crystal; case; method; remark; result
gaseous AlCl(NH2)2; name: diamidochloroaluminium; ωB97M-V//ωB97X-D3(BJ); -; first vertical ionization energy 9.77 eV
gaseous ScCp3; name: tris(cyclopentadienyl)scandium; PBE0-D3(BJ)//ωB97X-D3(BJ); not checked against measurements; "first vertical ionization energy 6.64 eV; adiabatic IE 6.52 eV; vertical electron affinity 0.33 eV; EA_adiab 0.60 eV; anion vertical electron detachment energy (VEDE) 0.61 eV"
gaseous Zr(O)H; name: hydridooxozirconium; B2GP-PLYP-D3(BJ)//ωB97X-D3(BJ); not checked against measurements; "first vertical ionization energy 6.98 eV; adiabatic IE 6.97 eV; vertical electron affinity 1.09 eV; EA_adiab 1.15 eV; anion vertical electron detachment energy (VEDE) 1.16 eV"
gaseous RuCpCl(CO); name: carbonylchloro(cyclopentadienyl)ruthenium; B2GP-PLYP-D3(BJ)//ωB97X-D3(BJ); not checked against measurements; "first vertical ionization energy 8.26 eV; adiabatic IE 7.99 eV; vertical electron affinity 1.40 eV; EA_adiab 1.77 eV; anion vertical electron detachment energy (VEDE) 2.04 eV"
gaseous SiH(NCO); name: hydrido(isocyanato)silicon; B2GP-PLYP-D3(BJ)//ωB97X-D3(BJ); not checked against measurements; "first vertical ionization energy 9.05 eV; adiabatic IE 8.69 eV; vertical electron affinity 0.99 eV; EA_adiab 1.18 eV; anion vertical electron detachment energy (VEDE) 1.32 eV"
gaseous Mo(EtCp)2H; name: bis(ethylcyclopentadienyl)hydridomolybdenum; PBE0-D3(BJ)//ωB97X-D3(BJ); not checked against measurements; "first vertical ionization energy 5.91 eV; vertical electron affinity 0.42 eV; EA_adiab 0.60 eV; anion vertical electron detachment energy (VEDE) 0.66 eV"
gaseous TaCl3(OiPr); name: trichloro(isopropoxo)tantalum; B2GP-PLYP-D3(BJ)//ωB97X-D3(BJ); not checked against measurements; "first vertical ionization energy 6.91 eV; adiabatic IE 6.10 eV; vertical electron affinity 0.65 eV; EA_adiab 1.43 eV; anion vertical electron detachment energy (VEDE) 2.22 eV"
gaseous Ge(OH)(acac); name: (acetylacetonato)(hydroxo)germanium; PBE0-D3(BJ)//ωB97X-D3(BJ); not checked against measurements; "first vertical ionization energy 8.55 eV; adiabatic IE 7.86 eV; vertical electron affinity 0.15 eV; EA_adiab 0.70 eV; anion vertical electron detachment energy (VEDE) 1.13 eV"
gaseous C7F8; name: octafluorotoluene; r2SCAN-D4//ωB97X-D3(BJ); this method's mean absolute error is over its lab check's limit; "first vertical ionization energy 9.77 eV; EA_adiab 0.94 eV"
gaseous Te(tBu); name: (tert-butyl)tellurium; B2GP-PLYP-D3(BJ)//ωB97X-D3(BJ); not checked against measurements; "first vertical ionization energy 7.95 eV; adiabatic IE 7.90 eV; vertical electron affinity 1.68 eV; EA_adiab 1.74 eV; anion vertical electron detachment energy (VEDE) 1.76 eV"
gaseous SiF2(NH2)2; name: diaminodifluorosilane; PBE0-D3(BJ)//ωB97X-D3(BJ); not checked against measurements; "first vertical ionization energy 10.42 eV; adiabatic IE 9.46 eV"
gaseous Si(NEtMe)(OMe)2; name: (ethylmethylamido)dimethoxosilicon; ωB97M-V//ωB97X-D3(BJ); not checked against measurements; "first vertical ionization energy 7.01 eV; adiabatic IE 5.45 eV; vertical electron affinity 0.47 eV; EA_adiab 1.40 eV; anion vertical electron detachment energy (VEDE) 2.19 eV"
gaseous CH2NH2; name: aminomethyl radical; r2SCAN-D4//ωB97X-D3(BJ); not checked against measurements; first vertical ionization energy 7.19 eV
gaseous GaH2(NH2); name: amidodihydridogallium; B2GP-PLYP-D3(BJ)//ωB97X-D3(BJ); -; first vertical ionization energy 9.76 eV
gaseous BMeCl2; name: dichloro(methyl)borane; B2GP-PLYP-D3(BJ)//ωB97X-D3(BJ); -; "first vertical ionization energy 11.45 eV; adiabatic IE 10.86 eV"
gaseous GaF2(NH2); name: amidodifluorogallium; CCSD(T)//ωB97X-D3(BJ); -; first vertical ionization energy 10.96 eV